compound & case & theory & remark & isotropic hyperfine coupling constant of ¹⁷⁷Hf [MHz] & dipolar ¹⁷⁷Hf hyperfine coupling constant T (A∥ = a$_{iso}$ + 2T) [MHz] \\
\hline
monoclinic hafnium oxide & Nb replacing Hf next to N in an interstitial position, charge +1, spin 1/2, about C1 symmetry, nucleus: Hf with 6 O at 2.03 to 2.24 Å and 1 N at 2.21 Å, 2.21 Å from the atom with the most spin & DD-PBE0 on HSE06 geometries & hardly checked against measurements for such a metal; this charge is never the stable one; the isotropic part lacks core polarization & 7.75 & 1.45 \\